Calculated properties

Compound & Symmetry & Theory & Result \\
\hline
orthorhombic Bi$_{2}$S$_{3}$ & - & r²SCAN+rVV10 & mean on-site interatomic force constant (IFC) for Bi 98 N/m; mean on-site interatomic force constant (IFC) for S 90 N/m \\
Cu3SbS4 & Pmn21 & DFT (r2SCAN) & mean on-site interatomic force constant (IFC) for Cu 64 N/m; mean on-site interatomic force constant (IFC) for Sb 206 N/m; mean on-site interatomic force constant (IFC) for S 128 N/m \\